According to DFT-r2SCAN, the neutral Zr self-interstitial (Zr_i) in Zr4WC5 (R-3m) (30 atoms/cell) has a D(E) averaged from about 0.4 eV below to about 0.4 eV above E_F of 0.257 states/eV per atom.